Computed values

| compound | symmetry | case | theory | remark | result |
|---|---|---|---|---|---|
| amorphous Ga2O3 | - | O atom (bonded to 3 Ga; 2.43 Å from the defect) at interstitial H (charge +1; as a hydroxyl; nearest metals Ga at 2.4 Å, Ga at 2.5 Å, Ga at 2.5 Å, Ga at 2.6 Å and Ga at 3.0 Å) | DFT-r2SCAN | such values missed their lab check; a learned potential made the glass | ¹⁷O quadrupolar coupling constant C_Q 4.32 MHz; electric-field-gradient (EFG) asymmetry η 0.85 |
| otherwise H-passivated Si(001)-2×1 surface with rebonded SB steps | - | reaction Br* + H* → HBr(g) (recombinative desorption) at the two atoms of the upper terrace's last dimer (Si-Br and Si-H), cell cross-section 4.73 nm² parallel to the surface | rev-vdW-DF2//r2SCAN+rVV10 | r2SCAN+rVV10 missed its lab check on barriers; a structure isn't fully relaxed; no saddle was found | activation energy Ea 2.79 eV |
| α-Al2O3 | R-3c | C on Al's site next to La on Al's site, charge 0, spin 1/2, about C1 symmetry, nucleus: Al with 6 O at 1.76 to 2.05 Å, 2.44 Å from the atom with the most spin | r2SCAN on HSE06 geometries | - | ²⁷Al quadrupolar coupling constant -8.01 MHz; atomic spin population (Voronoi partitioning) 0.004 electrons |
| one H atom on free-standing graphene with a trivacancy | - | - | RPBE-D3(0) on r2SCAN+rVV10 geometries | barely checked against measurements | BE at the most stable site (vs. gas-phase atom, positive if bound) 4.89 eV; deepest-site binding energy relative to ½ H2 (negative if favourable) -2.61 eV; energy relative to an adatom on the pristine sheet, at its deepest site -4.06 eV |
| rutile SnO2 | P42/mnm | C on O's site, net spin 0 μB at charge +4 and 1 μB at charge +3, in a metastable form at charge +3 | HISS | it has rearranged away from the named sites; one charge is never the lowest (negative U); the same atoms are lower as another defect; an unsure charge correction; from an extrapolated curve; such values missed their lab check | E(q = +3, Req of q = +4) − E(q = +3, Req of q = +3) 0.96 eV; Huang–Rhys factor S for relaxation in charge state +3 from the geometry of charge state +4 30 |
| C on O's site with added H near the interface of amorphous SiO2 on amorphous InGaZnO4 | - | 1.2 Å into the amorphous SiO2 from interface 1 | DFT-HSE06 | one site in one model; includes a wider rearrangement of the stack; an unsure charge correction; the passivant doesn't stay bonded at the defect; not checked against measurements | binding energy of H relative to a free H atom (positive if bound), Fermi level at midgap of amorphous InGaZnO4 3.60 eV |
| polar o-phase HfO2 (Pca21, No. 29) with Se at an anion-site fraction of 1.56% | - | zero stress, Hf32O63Se supercell, single domain, axis 1 ∥ long axis, axis 3 ∥ P (fluorite reference) | r2SCAN+rVV10 | - | clamped-ion e33 0.59 C/m2; ionic contribution to the piezoelectric coefficient e33 -2.04 C/m2; clamped-ion elastic stiffness C33 441 GPa |
| tetragonal STO | - | vanadium dopant on a Ti site, total spin moment of 1 μB in the 0 charge state and 2 μB in the -1 charge state | DFT-r2SCAN | depends on the cell's size; may include a distortion of the host itself; such barriers missed their lab check, and real ones can be far lower | classical electron capture barrier at charge 0 from the configuration coordinate diagram 0.07 eV; Marcus barrier height for electron trapping at the defect with charge 0 0.06 eV; Marcus hole-capture barrier, q = -1 0.65 eV |
| 4H-SiC(0001), with one OH on each top Si atom | - | band of the bend of OH bonded to Si (3 modes per cell) at the reacting site before the step O-H* + SiMe3(NMe2) → O-SiMe3* + HNMe2, 1.0 nm² cell | DFT-PBEsol | not checked against measurements; an idealized termination; rough, from few k-points | sum of the two in-plane components of the infrared intensity per cell 540 km/mol |
| N on O's site near the interface of amorphous HfO2 on amorphous InGaZn4O7 | - | 0.8 Å into the amorphous InGaZn4O7 from interface 2, at a site bonded to 1 Hf + 1 In + 2 Zn | DFT-HSE06 | one site in one model; includes a wider rearrangement of the stack; not converged with the cell's size; this method missed its lab check | (+5/+4) charge transition level above the a-InGaZn4O7 VBM 1.25 eV; trap level (+5/+4) below EC of a-InGaZn4O7 1.23 eV; (+5/+4) charge transition level above the a-HfO2 VBM 1.27 eV; trap level (+5/+4) below EC of a-HfO2 4.29 eV |
| gas-phase oxidative addition Ru(PhEt) + HF → RuH(PhEt)F | - | PhEt: ethylbenzene | PW6B95-D3(BJ) on a saddle from the learned potential OrbMol-v2 | not checked against measurements; DFT didn't confirm this saddle | electronic energy of the singlet transition state relative to the separated reactants 35.7 kJ/mol |
| zinc-blende gallium arsenide | #216 | Cr_Ga center, charge 0, spin 3/2, about C3v symmetry, nucleus: As with 4 Ga at 2.45 to 2.46 Å, 6.18 Å from the atom with the most spin, mean of 6 alike | PBEsol on HSE06 geometries | the isotropic part lacks core polarization; in a test radical the isotropic part was over 25% off the all-electron value | isotropic hyperfine coupling to arsenic-75 1.01 MHz; ⁷⁵As anisotropic hyperfine constant b (A∥ = a + 2b) -1.90 MHz |
| CpRu(CO)2(C2H5) + CH3CH2OH gas-phase protolysis to Ru(CH3CH2O)(C2H5)(CO)2 + CpH | - | - | transition-state theory with Eckart tunneling on r2SCAN-D4//ωB97X-D3(BJ) | the same calculation in ωB97M-V missed its lab check on rates | common logarithm of the high-pressure limiting rate coefficient in cm³ molecule⁻¹ s⁻¹ at 100 °C -28.4; common logarithm of the high-pressure limiting rate coefficient in cm³ molecule⁻¹ s⁻¹ at 200 °C -25.4; common logarithm of the high-pressure limiting rate coefficient in cm³ molecule⁻¹ s⁻¹ at 300 °C -23.6; common logarithm of the high-pressure limiting rate coefficient in cm³ molecule⁻¹ s⁻¹ at 400 °C -22.3 |
| gas-phase reaction Mo(CO)5(PF3) → Mo(CO)4(PF3) + CO | - | - | a collision-limit estimate on PBE0-D3(BJ) | not checked against measurements | log10 of the upper-bound first-order rate constant (s⁻¹) in the high-pressure limit at 200 °C -0.9; log10 of the upper-bound first-order rate constant (s⁻¹) in the high-pressure limit at 300 °C 2.4; log10 of the upper-bound first-order rate constant (s⁻¹) in the high-pressure limit at 400 °C 4.8 |
| amorphous multicomponent oxide with In, Ga and Zn cations in a mole ratio of 5:1:6 | - | Zn atom (bonded to 4 O; 3.24 Å from the defect) at an O vacancy (charge +2; the missing O was bonded to 2 In and 1 Ga; nearest metals Ga at 1.8 Å, In at 2.4 Å, In at 2.6 Å, Zn at 3.2 Å and In at 3.5 Å) | HSE06 on r2SCAN geometries | such values missed their lab check; a learned potential made the glass | C_Q(⁶⁷Zn) 30.3 MHz |
| TS2 structure for aqueous-phase Ge–O scission of Ge(OGeH3)(OH)2-OGeH3 (a molecular model of GeO2) by the OH⁻ anion | - | 3 further explicit waters, etchant at 1 mol/L, associative path; at this point: Ge-O breaks | B3LYP-D4/C-PCM | - | Ge(central)–O(leaving) bond length 2.592 Å; imaginary-mode frequency νi (magnitude) 111 cm^-1 |